[r²SCAN+rVV10] BaSrRh2Si2 (P4mm): Drude plasma energy ħΩ_p = 2.80 eV, Fermi-surface rms average of v_F = 4.13 ×10⁵ m/s, bulk resistivity × electron mean free path = 26.8 ×10⁻¹⁶ Ω m², ω_p,min = 2.62 eV, plasma frequency along the direction where it is highest = 3.14 eV, resistivity–mean free path product along the best axis = 21.8 ×10⁻¹⁶ Ω m²
[r²SCAN+rVV10] AuSn2Se (#166): ħω_p (intraband, unscreened) = 7.07 eV, minimum principal-axis bare plasma energy ħω_p,min = 6.84 eV, lowest plasmon energy = 12.76 eV, −ε_1/ε_2 at 633 nm = 0.56, solar absorptance at zero transmittance = 26 %, VLT (10 nm film) = 15 %
[r²SCAN+rVV10] K3NbS4 (#62): avg. Bader vol. (K) = 21.9 Å^3, avg. Bader vol. (Nb) = 14.3 Å^3, avg. Bader vol. (S) = 37.3 Å^3
[DFT-r2SCAN] La5YN5 (#12): ρλ along the worst axis = 29.5 ×10⁻¹⁶ Ω m²
[DFT-r2SCAN] Y2NiAl2 (#71): avg. Bader vol. (Y) = 17.8 Å^3, avg. Bader vol. (Ni) = 28.2 Å^3, avg. Bader vol. (Al) = 20.3 Å^3
[DFT-r2SCAN] SrRu2GeP (#107): V_zz at the P nucleus = 4.14 ×10²¹ V/m², P quadrupolar asymmetry parameter η_Q = 0.00
[r²SCAN+rVV10] Ba8As5Te (#82) (remark: metallic, and in good metals electrons carry most of the heat): bulk modulus divided by modulus of rigidity = 1.90, longitudinal sound velocity v_L = 3.30 km/s, transverse elastic wave velocity v_t = 1.83 km/s, average sound speed v_avg = 2.04 km/s, T_Debye = 185 K, minimum lattice thermal conductivity = 0.36 W m-1 K-1
[DFT-r2SCAN] Ca3Ni6PdB2 (#166): imaginary part of the interband dielectric function at 0.5 eV = 60, imaginary part of the interband dielectric function at 0.75 eV = 65, imaginary part of the interband dielectric function at 1 eV = 46, imaginary part of the interband dielectric function at 1.25 eV = 33, imaginary part of the interband dielectric function at 1.5 eV = 23, imaginary part of the interband dielectric function at 2 eV = 15
[DFT-r2SCAN] FeCoRh (I4mm): real part ε_1 of the complex permittivity for 633 nm light = -3.5, imaginary part of the dielectric function at 633 nm = 25
[DFT-r2SCAN] Pd2Cu4Au5 (P-1): volume per atom = 15 Å³ per atom
[DFT-r2SCAN] SrPdGa4 (#63): electronic density of states at the Fermi level N(E_F) = 0.33 per eV per atom
[DFT-HSE06] Mn2(HPO3)F2 (#62): calculated minimum direct band gap = 5.92 eV
[DFT-r2SCAN] La2PtZn3Ga4 (#115): width of the energy range where the principal components of Re ε differ in sign = 0.00 eV, average imaginary part of the interband relative permittivity (800–2500 nm) = 33
[DFT-r2SCAN] Na3Mn2InSe6 (#12): Drude plasma energy ħΩ_p = 1.50 eV, Fermi-surface rms average of v_F = 2.21 ×10⁵ m/s, bulk resistivity × electron mean free path = 52.0 ×10⁻¹⁶ Ω m², ω_p,min = 1.03 eV, plasma frequency along the direction where it is highest = 1.69 eV, resistivity–mean free path product along the best axis = 42.2 ×10⁻¹⁶ Ω m²
[DFT-r2SCAN] TaAl12 (#204): Ta 5d orbital occupancy per atom = 4.7, band center ε_5d − E_F of occupied Ta states = -2.14 eV, Al 3p orbital occupancy per atom = 2.0, band center ε_3p − E_F of occupied Al states = -3.76 eV
[DFT-r2SCAN] BaSrRh2In4 (Amm2): electronic density of states at the Fermi level N(E_F) = 0.45 per eV per atom